formula  case  method  result
[Hf(C$_6$H$_4$O$_2$)$_2$(H$_2$O)$_3$](aq)  distorted pentagonal bipyramidal, singlet, ligand bound by 4 phenolic O; ligand, in any protonation state: catecholate  ωB97M-V/SMD//B3LYP-D4 with no outer waters  intrinsic atomic orbital charge on Hf 1.74 e; mean intrinsic atomic orbital charge per catecholate ligand -1.18 e; mean intrinsic atomic orbital charge per water ligand 0.21 e; intrinsic atomic orbital charge on the most positive H 0.447 e
aqueous [Hf(C2O4)2(OH)2(H2O)]²⁻  pentagonal bipyramidal, singlet, ligand bound by 4 carboxyl O; ligand, in any protonation state: oxalate  ωB97M-V/SMD//B3LYP-D4 with no outer waters  intrinsic atomic orbital charge on Hf 1.68 e; mean intrinsic atomic orbital charge per oxalate ligand -1.42 e; mean intrinsic atomic orbital charge per hydroxide ligand -0.51 e; intrinsic atomic orbital charge on the water ligand 0.18 e; intrinsic atomic orbital charge on the most positive H 0.436 e